Simulation summary

formula & symmetry & method & shear modulus of elasticity [GPa] & tensile modulus [GPa] & lab value \\
\hline
orthorhombic osmium diboride & Pmmn & r2SCAN+rVV10 & 182 & 461 & Young's modulus = 410 GPa \\
Ti$_3$NbC$_2$N$_2$ & R-3m & r2SCAN & 203 & 494 & - \\